Simulation summary

ordered W<sub>0.875</sub>Mo<sub>0.125</sub> (C2/m, No. 12), biaxially strained by -2.4% in the (001) plane by AM05 → density of states within about 0.2 eV of the Fermi energy 0.487 states/eV per atom
Fe<sub>6</sub>PtNi (P4/mmm, No. 123) by SCAN → density of states within about 0.2 eV of the Fermi energy 0.621 states/eV per atom, spin polarisation near the Fermi level -62.34 %, largest atomic spin magnetic moment 2.956 μ_B
TiWCu<sub>4</sub> (F-43m, No. 216) by SCAN → density of states within about 0.2 eV of the Fermi energy 0.796 states/eV per atom, spin polarisation near the Fermi level -15.01 %, largest atomic spin magnetic moment 1.076 μ_B
TaWGe<sub>2</sub> (R-3m, No. 166) by GGA-PBE → density of states within about 0.2 eV of the Fermi energy 0.854 states/eV per atom, average Fermi velocity 3.779 10⁵ m/s